Simulation summary

## monocation [Ga(C₇H₃NO₄)(H₂O)₃]⁺ in water solution, octahedral, singlet, ligand bound by 2 carboxyl O and 1 ring N; ligand, in any protonation state: dipicolinate
B3LYP-D4/C-PCM with no outer waters results
O–H distance for the bond involving the most positive hydrogen atom: 0.974 Å
vibrational zero-point energy: 453.9 kJ/mol
coordination number of the Ga center: 6

## [Y(NH₃)(H₂O)₇]³⁺ in aqueous solution, square antiprismatic, singlet
B3LYP-D4/C-PCM with no outer waters results
O–H distance for the bond involving the most positive hydrogen atom: 0.971 Å
vibrational zero-point energy: 540.9 kJ/mol
coordination number of the Y center: 8

## [Ti(C₆H₅O₇)(OH)₃]²⁻(aq), distorted octahedral, singlet, ligand bound by 1 alcohol O and 2 carboxyl O, protonated at carboxyl O; ligand, in any protonation state: citrate
B3LYP-D4/C-PCM with no outer waters results
O–H distance for the bond involving the most positive hydrogen atom: 0.968 Å
vibrational zero-point energy: 409.6 kJ/mol
coordination number of the Ti center: 6

## [GaF₂(OH)(H₂O)₃] species in an aqueous medium, octahedral, singlet
B3LYP-D4/C-PCM with no outer waters results
O–H distance for the bond involving the most positive hydrogen atom: 0.972 Å
vibrational zero-point energy: 237.9 kJ/mol
coordination number of the Ga center: 6

## [CeF(H₂O)₇]³⁺ in aqueous solution, square antiprismatic, singlet
B3LYP-D4/C-PCM with no outer waters results
O–H distance for the bond involving the most positive hydrogen atom: 0.972 Å
vibrational zero-point energy: 448.8 kJ/mol
coordination number of the Ce center: 8

## [Sn(C₂H₄NO₂)(OH)₃(H₂O)] species in an aqueous medium, distorted octahedral, singlet, ligand bound by 1 amine N and 1 carboxyl O; ligand, in any protonation state: glycinate
B3LYP-D4/C-PCM with no outer waters results
O–H distance for the bond involving the most positive hydrogen atom: 0.973 Å
vibrational zero-point energy: 350.5 kJ/mol
coordination number of the Sn center: 6

## aqueous [Fe(NH2OH)(H2O)5]²⁺, octahedral, quintet, ligand bound by 1 O on N, protonated at amine N; ligand, in any protonation state: hydroxylamine
B3LYP-D4/C-PCM with no outer waters results
O–H distance for the bond involving the most positive hydrogen atom: 0.971 Å
vibrational zero-point energy: 432.9 kJ/mol
coordination number of the Fe center: 6

## aqueous [Ni(C6H5O3)(H2O)4]⁺, octahedral, triplet, ligand bound by 1 carbonyl O and 1 phenolic O; ligand, in any protonation state: maltolate
B3LYP-D4/C-PCM with no outer waters results
O–H distance for the bond involving the most positive hydrogen atom: 0.971 Å
vibrational zero-point energy: 525.7 kJ/mol
coordination number of the Ni center: 6